Simulation summary

Compound	System	Functional	Remark	Vapour-phase mole fraction at the temperature where the vapour pressure reaches 1 Torr
gaseous CuC3F5O2 in the saturated vapor over solid Cu4(C3F5O2)4 (C3F5O2 has SMILES O=C([O-])C(F)(F)C(F)(F)F)	molecular solid with P1̄ symmetry, 2-formula-unit primitive cell, idealized ordered version of a disordered crystal	r2SCAN-D4//rev-vdW-DF2	the same calculation in rev-vdW-DF2 missed its lab check on differences between like compounds; melting and decomposition are ignored; this method overstates metal-organics' vapor pressures, on average over tenfold; the crystal's bond lengths may be wrong, to judge by measurements; a very soft mode may overstate the entropy and pressure	4.9e-15
gaseous GaC4Cl2H10NO in the saturated vapor over solid Ga2(dmae)2Cl4	crystal of discrete molecules packed in P21/c, 2 f.u. in the primitive cell	PBE0-D4//rev-vdW-DF2	the same calculation in rev-vdW-DF2 missed its lab check on differences between like compounds; melting and decomposition are ignored; this method overstates metal-organics' vapor pressures, on average over tenfold	0.26